When Ne at an interstitial site in Mg5O6Zn (C2/m) is calculated with r²SCAN, against HSE06's band edges, the defect's donor level, below the conduction-band bottom is 4.46 eV and the defect's deepest level, from the nearer band edge is 1.04 eV.
When LiNbO3-type FeScO3 (R3c) is calculated with r2SCAN, the bulk modulus is 191 GPa.
When MgTi (Cmme) is calculated with PBEsol, the shear modulus is 30 GPa and the Young's modulus is 78 GPa.
We ran r2SCAN on a (100)-oriented CuLuO3 surface (Pnma) and found that its ionization potential is 6.23 eV.
When a (20-1)-oriented CuGe3Nd3 surface (C2/m) is calculated with r2SCAN, the work function is 2.46 eV.
We ran r²SCAN+rVV10 on ZnGa2GeAs4 (I-42m) and found that its magnetic moment is 0.00 μB/atom.
When BeO2Zn (I-42d) is calculated with r2SCAN, the density is 4.93 g/cm³, the energy above competing phases is 43 meV/atom and the cohesive energy is 5.00 eV/atom.
When a (010)-oriented Cu3O5Sr2 surface (Cmmm) (slab: large) is calculated with BEEF-vdW, on RPBE's structures, the adsorption energy of O by BEEF-vdW is 1.82 eV.
We ran r2SCAN on a (010)-oriented B3NbTi surface (Cmcm) and found that its adsorption energy of whole NH3 in r2SCAN is -1.16 eV.
When Na2O25Ti12 (P1) is calculated with r²SCAN+U, the density is 3.49 g/cm³ and the energy above competing phases is 17 meV/atom.
We ran HSE06+D3 on hexagonal Ge2Sb2Te5 and found that its volume is 28.1 Å³/atom.
When Ce5Zr3O16 (C222) is calculated with HSE06, the theoretical least direct gap is 3.65 eV.